formula & symmetry & method & result \\
\hline
monoclinic AlNbO4 & C2/m, no. 12 & DFT-r2SCAN & rms displacement at 298 K (Al, a) 0.070 Å; rms displacement at 298 K (Al, b) 0.072 Å; rms displacement at 298 K (Al, c) 0.064 Å; rms displacement at 298 K (Nb, a) 0.066 Å; rms displacement at 298 K (Nb, b) 0.053 Å; rms displacement at 298 K (Nb, c) 0.056 Å \\
tetragonal CdHg2MgTe4 & I-42m, no. 121 & r2SCAN+rVV10 & rms displacement at 298 K (Mg, c) 0.150 Å; rms displacement at 298 K (Mg, perpendicular to c) 0.154 Å; rms displacement at 298 K (Hg, c) 0.209 Å; rms displacement at 298 K (Hg, perpendicular to c) 0.189 Å; rms displacement at 298 K (Cd, c) 0.159 Å; rms displacement at 298 K (Cd, perpendicular to c) 0.168 Å \\
tetragonal CrNb4Si3 & I4/mcm, no. 140 & DFT-r2SCAN & rms displacement at 298 K (Nb, c) 0.059 Å; rms displacement at 298 K (Nb, perpendicular to c) 0.054 Å; rms displacement at 298 K (Cr, c) 0.061 Å; rms displacement at 298 K (Cr, perpendicular to c) 0.065 Å; rms displacement at 298 K (Si, c) 0.070 Å; rms displacement at 298 K (Si, perpendicular to c) 0.061 Å \\
tetragonal N4Sc4Zr & I4/m, no. 87 & DFT-r2SCAN & rms displacement at 298 K (Sc, c) 0.056 Å; rms displacement at 298 K (Sc, perpendicular to c) 0.057 Å; rms displacement at 298 K (Zr, c) 0.067 Å; rms displacement at 298 K (Zr, perpendicular to c) 0.054 Å; rms displacement at 298 K (N, c) 0.064 Å; rms displacement at 298 K (N, perpendicular to c) 0.064 Å \\
rhombohedral CrF6W & R-3, no. 148 & r2SCAN+U & rms displacement at 298 K (Cr, c) 0.072 Å; rms displacement at 298 K (Cr, perpendicular to c) 0.077 Å; rms displacement at 298 K (W, c) 0.071 Å; rms displacement at 298 K (W, perpendicular to c) 0.075 Å; rms displacement at 298 K (F, c) 0.114 Å; rms displacement at 298 K (F, perpendicular to c) 0.107 Å \\
monoclinic Ba3P6Si4 & P2_1/m, no. 11 & DFT-r2SCAN & rms displacement at 298 K (P, a) 0.083 Å; rms displacement at 298 K (P, b) 0.120 Å; rms displacement at 298 K (P, c) 0.094 Å \\
MnZr(AsO4)2 & I-4m2 & r2SCAN+U & rms displacement at 298 K (Mn, c) 0.076 Å; rms displacement at 298 K (Mn, perpendicular to c) 0.078 Å; rms displacement at 298 K (Zr, c) 0.055 Å; rms displacement at 298 K (Zr, perpendicular to c) 0.062 Å; rms displacement at 298 K (As, c) 0.053 Å; rms displacement at 298 K (As, perpendicular to c) 0.066 Å \\
monoclinic S6Sc3Y & P2_1/m, no. 11 & DFT-r2SCAN & rms displacement at 298 K (Y, a) 0.084 Å; rms displacement at 298 K (Y, b) 0.073 Å; rms displacement at 298 K (Y, c) 0.082 Å; rms displacement at 298 K (Sc, a) 0.093 Å; rms displacement at 298 K (Sc, b) 0.083 Å; rms displacement at 298 K (Sc, c) 0.088 Å \\
trigonal Ag2BaCaP2 & P-3m1, no. 164 & DFT-r2SCAN & rms displacement at 298 K (P, c) 0.129 Å; rms displacement at 298 K (P, perpendicular to c) 0.086 Å \\
Sr2Cu2ZrSe5 & C2/m & DFT-r2SCAN & rms displacement at 298 K (Sr, a) 0.123 Å; rms displacement at 298 K (Sr, b) 0.096 Å; rms displacement at 298 K (Sr, c) 0.165 Å; rms displacement at 298 K (Cu, a) 0.120 Å; rms displacement at 298 K (Cu, b) 0.130 Å; rms displacement at 298 K (Cu, c) 0.119 Å \\
orthorhombic BiCa3Te & Cmce, no. 64 & r2SCAN+rVV10 & rms displacement at 298 K (Ca, a) 0.126 Å; rms displacement at 298 K (Ca, b) 0.110 Å; rms displacement at 298 K (Ca, c) 0.111 Å; rms displacement at 298 K (Bi, a) 0.103 Å; rms displacement at 298 K (Bi, b) 0.109 Å; rms displacement at 298 K (Bi, c) 0.107 Å \\
rhombohedral AsAu3S3 & R3c, no. 161 & DFT-r2SCAN & rms displacement at 298 K (Au, c) 0.141 Å; rms displacement at 298 K (Au, perpendicular to c) 0.154 Å; rms displacement at 298 K (As, c) 0.113 Å; rms displacement at 298 K (As, perpendicular to c) 0.134 Å; rms displacement at 298 K (S, c) 0.139 Å; rms displacement at 298 K (S, perpendicular to c) 0.135 Å \\